Simulation summary

r2SCAN with a full core hole gives an O atom (neighbours Ga at 1.85 Å (which has 4 O), Zn at 1.92 Å (5 O), In at 2.17 Å (6 O)) in a-InGaZnO (In:Ga:Zn = 4:1:1) (defect-free, quenched sample 6, 1 eV broadening, energy scale calibrated to ZnO's measured peak) (remark: such values missed their lab check; a learned potential made the glass) an onset energy of the oxygen K-edge NEXAFS spectrum at the 0.25 Mb level of 532.30 eV, a normalized first moment of the O K-edge XAS spectrum over 528–548 eV of 538.51 eV, a X-ray absorption peak energy Ep (O K edge, 1st of 3 peaks) of 534.6 eV, a position of the 2nd of 3 oxygen K-edge absorption peaks of 537.6 eV and an O K-edge absorption peak energy (3rd of 3 peaks) of 545.0 eV.

LAK with a full core hole on r2SCAN geometries predicts that an O atom (neighbours Ga at 1.93 Å (which has 5 O), Ga at 1.94 Å (5 O), Zn at 2.04 Å (5 O), In at 2.16 Å (5 O)) in a-InGaZnO (In:Ga:Zn = 1:3:2) (defect-free, quenched sample 7, 1 eV broadening, energy scale calibrated to ZnO's measured peak) (remark: such values missed their lab check; a learned potential made the glass) has an onset energy of the oxygen K-edge NEXAFS spectrum at the 0.25 Mb level of 532.53 eV, a normalized first moment of the O K-edge XAS spectrum over 528–548 eV of 538.96 eV, a X-ray absorption peak energy Ep (O K edge, 1st of 3 peaks) of 534.9 eV, a position of the 2nd of 3 oxygen K-edge absorption peaks of 539.9 eV and an O K-edge absorption peak energy (3rd of 3 peaks) of 542.7 eV.

LAK with a full core hole on r2SCAN geometries gives an O atom (neighbours Zn at 1.92 Å (which has 4 O), Zn at 2.00 Å (4 O), In at 2.05 Å (6 O)) in a-InGaZnO (In:Ga:Zn = 2:1:2) (defect-free, quenched sample 7, 1 eV broadening, energy scale calibrated to ZnO's measured peak) (remark: such values missed their lab check; a learned potential made the glass) an onset energy of the oxygen K-edge NEXAFS spectrum at the 0.25 Mb level of 530.90 eV, a normalized first moment of the O K-edge XAS spectrum over 528–548 eV of 538.60 eV, a X-ray absorption peak energy Ep (O K edge, 1st of 4 peaks) of 532.8 eV, a position of the 2nd of 4 oxygen K-edge absorption peaks of 535.0 eV, an O K-edge absorption peak energy (3rd of 4 peaks) of 539.6 eV and an E_peak (O K-edge XAS, peak 4 of 4) of 544.1 eV.

LAK with a full core hole on r2SCAN geometries predicts that a hydroxyl's O at interstitial H (charge +1) in amorphous ternary oxide containing indium and gallium in a mole ratio of 1 to 5 (remark: such values missed their lab check; a learned potential made the glass; some sites include a lasting rearrangement of the glass) has an O K-edge absorption onset averaged over the 9 sites bonded to 1 In and 1 Ga (0.25 Mb threshold, 1 eV broadening, calibrated to the measured ZnO peak) of 533.75 eV, an O K-edge absorption onset averaged over the 4 sites bonded to 1 In and 2 Ga (0.25 Mb threshold, 1 eV broadening, calibrated to the measured ZnO peak) of 533.91 eV, an O K-edge NEXAFS centroid position (528 to 548 eV, broadened by 1 eV, energy axis calibrated on the experimental ZnO peak, mean of 32 absorbing sites) of 539.66 eV, a lowest of 32 site-resolved oxygen K-edge absorption centroids (taken from 528 to 548 eV, spectra broadened by 1 eV and calibrated to the experimental ZnO peak) of 539.08 eV, a center of gravity of the O K-edge absorption spectrum between 528 and 548 eV (broadened by 1 eV, calibrated against the measured peak of ZnO, highest of 32 sites) of 539.96 eV and a site-to-site variation (1σ) in the O K-edge XAS centroid energy across 32 sites of 0.18 eV.

r2SCAN with a full core hole predicts that an O atom (neighbours Zn at 1.92 Å (which has 4 O), In at 2.04 Å (4 O), In at 2.07 Å (5 O)) in amorphous In-Zn oxide (In:Zn = 5:1) (defect-free, quenched sample 4, 1 eV broadening, energy scale calibrated to ZnO's measured peak) (remark: such values missed their lab check; a learned potential made the glass) has an onset energy of the oxygen K-edge NEXAFS spectrum at the 0.25 Mb level of 531.46 eV, a normalized first moment of the O K-edge XAS spectrum over 528–548 eV of 538.65 eV, a X-ray absorption peak energy Ep (O K edge, 1st of 4 peaks) of 533.2 eV, a position of the 2nd of 4 oxygen K-edge absorption peaks of 537.9 eV, an O K-edge absorption peak energy (3rd of 4 peaks) of 543.4 eV and an E_peak (O K-edge XAS, peak 4 of 4) of 546.6 eV.

r2SCAN with half a core hole predicts that an O atom (neighbours Zn at 1.96 Å (which has 4 O), Zn at 2.00 Å (4 O), Zn at 2.04 Å (4 O), In at 2.30 Å (6 O)) in amorphous ternary oxide containing indium and zinc in a mole ratio of 1 to 2 (defect-free, quenched sample 2, 1 eV broadening, energy scale calibrated to ZnO's measured peak) (remark: such values missed their lab check; a learned potential made the glass) has an onset energy of the oxygen K-edge NEXAFS spectrum at the 0.25 Mb level of 531.73 eV, a normalized first moment of the O K-edge XAS spectrum over 528–548 eV of 538.24 eV, a X-ray absorption peak energy Ep (O K edge, 1st of 3 peaks) of 534.2 eV, a position of the 2nd of 3 oxygen K-edge absorption peaks of 536.6 eV and an O K-edge absorption peak energy (3rd of 3 peaks) of 543.0 eV.

r2SCAN with a full core hole gives an O atom (neighbours Zn at 1.99 Å (which has 4 O), In at 2.03 Å (4 O), In at 2.09 Å (6 O)) in a-InGaZnO4 obtained at a quenching rate of 270 K ps⁻¹ (defect-free, quenched sample 7, 1 eV broadening, energy scale calibrated to ZnO's measured peak) (remark: such values missed their lab check; a learned potential made the glass) an onset energy of the oxygen K-edge NEXAFS spectrum at the 0.25 Mb level of 530.94 eV, a normalized first moment of the O K-edge XAS spectrum over 528–548 eV of 538.02 eV, a X-ray absorption peak energy Ep (O K edge, 1st of 3 peaks) of 533.1 eV, a position of the 2nd of 3 oxygen K-edge absorption peaks of 535.7 eV and an O K-edge absorption peak energy (3rd of 3 peaks) of 538.1 eV.

r2SCAN with half a core hole gives an O atom (of a hydroxyl; neighbours In at 2.12 Å (which has 5 O), In at 2.14 Å (5 O), In at 2.63 Å (6 O); H at 0.991 Å; 0.99 Å from the defect) at interstitial H (charge +1; as a hydroxyl; nearest metals Ga at 2.6 Å, In at 2.7 Å, In at 2.8 Å, In at 2.9 Å and Zn at 3.3 Å) in amorphous In-Ga-Zn oxide (In:Ga:Zn = 5:1:6) (1 eV broadening, energy scale calibrated to ZnO's measured peak) (remark: such values missed their lab check; a learned potential made the glass) an onset energy of the oxygen K-edge NEXAFS spectrum at the 0.25 Mb level of 533.13 eV, a normalized first moment of the O K-edge XAS spectrum over 528–548 eV of 539.84 eV, a X-ray absorption peak energy Ep (O K edge, 1st of 4 peaks) of 534.6 eV, a position of the 2nd of 4 oxygen K-edge absorption peaks of 539.9 eV, an O K-edge absorption peak energy (3rd of 4 peaks) of 544.8 eV and an E_peak (O K-edge XAS, peak 4 of 4) of 547.1 eV.

LAK with a full core hole on r2SCAN geometries gives the O atom (of those within 4 Å) whose 1s level changes most at an O vacancy (charge 0) in amorphous ternary oxide containing indium and gallium in a mole ratio of 1 to 1 (remark: such values missed their lab check; a learned potential made the glass; some sites may ionize in a larger cell; some sites aren't minima in HSE06; some sites include a lasting rearrangement of the glass) a 32-site average of the O K-shell photoabsorption threshold Eth (0.25 Mb crossing, 1 eV smearing, calibrated to the experimental ZnO peak position) of 531.65 eV, an O K-edge onset (σ = 0.25 Mb, 1 eV broadening, calibrated to expt. ZnO peak, min. of 32 sites) of 530.31 eV, an O K-edge onset (σ = 0.25 Mb, 1 eV broadening, calibrated to expt. ZnO peak, max. of 32 sites) of 533.08 eV, an O K-edge NEXAFS onset scatter (1σ, N = 32 sites) of 0.63 eV, an onset energy E_onset of the O K absorption edge at 0.25 Mb (average of the 5 sites with a first coordination shell of 3 Ga, 1 eV broadening, calibrated against the measured ZnO peak) of 532.70 eV and an O K-edge absorption onset averaged over the 11 sites bonded to 2 In and 1 Ga (0.25 Mb threshold, 1 eV broadening, calibrated to the measured ZnO peak) of 531.21 eV.

r2SCAN with a full core hole gives an O atom (neighbours In at 2.07 Å (which has 5 O), In at 2.08 Å (6 O), In at 2.08 Å (5 O)) in amorphous ternary oxide containing indium and zinc in a mole ratio of 2 to 1 (defect-free, quenched sample 5, 1 eV broadening, energy scale calibrated to ZnO's measured peak) (remark: such values missed their lab check; a learned potential made the glass) an onset energy of the oxygen K-edge NEXAFS spectrum at the 0.25 Mb level of 531.58 eV, a normalized first moment of the O K-edge XAS spectrum over 528–548 eV of 538.39 eV, a X-ray absorption peak energy Ep (O K edge, 1st of 4 peaks) of 533.5 eV, a position of the 2nd of 4 oxygen K-edge absorption peaks of 536.7 eV, an O K-edge absorption peak energy (3rd of 4 peaks) of 539.5 eV and an E_peak (O K-edge XAS, peak 4 of 4) of 544.3 eV.

r2SCAN with half a core hole gives an O atom (of a hydroxyl; neighbours Ga at 1.89 Å (which has 5 O), In at 2.10 Å (6 O), Zn at 2.27 Å (5 O); H at 0.990 Å; 0.99 Å from the defect) at interstitial H (charge +1; as a hydroxyl; nearest metals Ga at 2.4 Å, Ga at 2.5 Å, Ga at 2.6 Å, In at 2.8 Å and Zn at 2.8 Å) in a-InGaZnO (In:Ga:Zn = 2:3:1) (1 eV broadening, energy scale calibrated to ZnO's measured peak) (remark: such values missed their lab check; a learned potential made the glass) an onset energy of the oxygen K-edge NEXAFS spectrum at the 0.25 Mb level of 533.86 eV, a normalized first moment of the O K-edge XAS spectrum over 528–548 eV of 540.73 eV, a X-ray absorption peak energy Ep (O K edge, 1st of 3 peaks) of 536.1 eV, a position of the 2nd of 3 oxygen K-edge absorption peaks of 540.2 eV and an O K-edge absorption peak energy (3rd of 3 peaks) of 546.3 eV.

r2SCAN with a full core hole gives an O atom (neighbours Ga at 2.11 Å (which has 5 O), In at 2.18 Å (6 O), In at 2.18 Å (6 O), In at 2.31 Å (5 O)) in amorphous ternary oxide containing indium and gallium in a mole ratio of 1 to 2 (defect-free, quenched sample 2, 1 eV broadening, energy scale calibrated to ZnO's measured peak) (remark: such values missed their lab check; a learned potential made the glass) an onset energy of the oxygen K-edge NEXAFS spectrum at the 0.25 Mb level of 531.37 eV, a normalized first moment of the O K-edge XAS spectrum over 528–548 eV of 538.08 eV, a X-ray absorption peak energy Ep (O K edge, 1st of 4 peaks) of 533.5 eV, a position of the 2nd of 4 oxygen K-edge absorption peaks of 535.1 eV, an O K-edge absorption peak energy (3rd of 4 peaks) of 538.3 eV and an E_peak (O K-edge XAS, peak 4 of 4) of 545.9 eV.

LAK with a full core hole on r2SCAN geometries gives an O atom (neighbours Ga at 1.86 Å (which has 4 O), Ga at 1.88 Å (4 O), Zn at 2.02 Å (4 O); 3.78 Å from the defect) at an O vacancy (charge 0; the missing O was bonded to 1 Ga and 2 Zn; nearest metals Zn at 1.4 Å, Ga at 1.5 Å, Zn at 2.2 Å, Ga at 3.2 Å and Ga at 3.5 Å) in amorphous ternary oxide containing gallium and zinc in a mole ratio of 1 to 2 (1 eV broadening, energy scale calibrated to ZnO's measured peak) (remark: such values missed their lab check; a learned potential made the glass) an onset energy of the oxygen K-edge NEXAFS spectrum at the 0.25 Mb level of 532.68 eV, a normalized first moment of the O K-edge XAS spectrum over 528–548 eV of 538.65 eV, a X-ray absorption peak energy Ep (O K edge, 1st of 2 peaks) of 534.2 eV and a position of the 2nd of 2 oxygen K-edge absorption peaks of 545.8 eV.

r2SCAN with a full core hole predicts that an O atom (of a hydroxyl; neighbours Ga at 1.89 Å (which has 4 O), Zn at 2.02 Å (4 O), Zn at 2.20 Å (5 O); H at 1.007 Å; 1.01 Å from the defect) at interstitial H (charge +1; as a hydroxyl; nearest metals Ga at 2.4 Å, Zn at 2.5 Å, Zn at 2.5 Å, Ga at 2.6 Å and Ga at 2.8 Å) in amorphous Ga-Zn oxide (Ga:Zn = 5:1) (1 eV broadening, energy scale calibrated to ZnO's measured peak) (remark: such values missed their lab check; a learned potential made the glass) has an onset energy of the oxygen K-edge NEXAFS spectrum at the 0.25 Mb level of 534.31 eV, a normalized first moment of the O K-edge XAS spectrum over 528–548 eV of 539.82 eV, a X-ray absorption peak energy Ep (O K edge, 1st of 3 peaks) of 536.4 eV, a position of the 2nd of 3 oxygen K-edge absorption peaks of 539.2 eV and an O K-edge absorption peak energy (3rd of 3 peaks) of 540.5 eV.

LAK with a full core hole on r2SCAN geometries gives an O atom (neighbours Ga at 1.90 Å (which has 4 O), Zn at 1.98 Å (4 O), Zn at 2.05 Å (4 O), Zn at 2.10 Å (4 O); 1.75 Å from the defect) at an O vacancy (charge +2; the missing O was bonded to 2 Ga and 2 Zn; nearest metals Ga at 1.8 Å, Zn at 2.3 Å, Zn at 2.6 Å, Ga at 2.6 Å and Zn at 3.0 Å) in amorphous ternary oxide containing gallium and zinc in a mole ratio of 2 to 1 (1 eV broadening, energy scale calibrated to ZnO's measured peak) (remark: such values missed their lab check; a learned potential made the glass; includes a lasting rearrangement of the glass) an onset energy of the oxygen K-edge NEXAFS spectrum at the 0.25 Mb level of 531.71 eV, a normalized first moment of the O K-edge XAS spectrum over 528–548 eV of 538.43 eV, a X-ray absorption peak energy Ep (O K edge, 1st of 3 peaks) of 532.6 eV, a position of the 2nd of 3 oxygen K-edge absorption peaks of 537.5 eV and an O K-edge absorption peak energy (3rd of 3 peaks) of 542.3 eV.

LAK with a full core hole on r2SCAN geometries gives an O atom (neighbours Ga at 1.86 Å (which has 4 O), Ga at 1.89 Å (6 O), In at 2.17 Å (6 O)) in amorphous In-Ga oxide (In:Ga = 2:1) (defect-free, quenched sample 8, 1 eV broadening, energy scale calibrated to ZnO's measured peak) (remark: such values missed their lab check; a learned potential made the glass) an onset energy of the oxygen K-edge NEXAFS spectrum at the 0.25 Mb level of 532.56 eV, a normalized first moment of the O K-edge XAS spectrum over 528–548 eV of 538.65 eV, a X-ray absorption peak energy Ep (O K edge, 1st of 2 peaks) of 534.9 eV and a position of the 2nd of 2 oxygen K-edge absorption peaks of 539.2 eV.